{"formula": "NiPt", "sg": "I41/amd, tetragonal", "xc": "PBEsol", "volume per atom [Å3/atom]": 12.9}
{"formula": "ordered Ga2SiTe0.5Se0.5", "sg": "I-4, tetragonal", "xc": "HSE06", "volume per atom [Å3/atom]": 24.6}
{"formula": "Mg2Al2Se5", "sg": "P-3m1, trigonal", "xc": "HSE06+D3", "volume per atom [Å3/atom]": 23.1}
{"formula": "ZrTiTaGe2", "sg": "Cmmm", "xc": "PBEsol", "volume per atom [Å3/atom]": 16.9}